Computed values

Task: estimate the r²SCAN+rVV10 result for the reaction O-H* + O-GaMe2* → (O)2GaMe* + CH4 (later ligand exchange; following O-H* + GaMe3 → O-GaMe2* + CH4; the grafted Ga is bonded to one O and one OH of the surface) on hydroxylated monoclinic-phase HfO₂(1̄11) at 2.3 terminal plus 2.3 bridging OH per nm² (1.31 nm² cell).
Answer: post-reaction HOMO level of the slab relative to E_vac (any gaseous by-product removed) -6.39 eV, energy of the slab's lowest unoccupied state relative to the vacuum level after reaction and removal of any gas-phase product -1.95 eV and Δμ_⊥ per cell after the step vs. the surface before it (positive outward, any gas product removed) 0.13 e Å

Task: estimate the hybrid DFT (HSE06) result for Au on Si's site next to Te on Si's site in diamond cubic Si (space group Fd-3m) (in its lowest form at each charge) (remark: a charge isn't stable at this strain).
Answer: E_v-referenced 0/-1 charge-state transition energy at -2% biaxial strain in the (001) plane, most favourable orientation 0.903 eV and E_v-referenced 0/-1 charge-state transition energy at +2% biaxial strain in the (001) plane, most favourable orientation 0.845 eV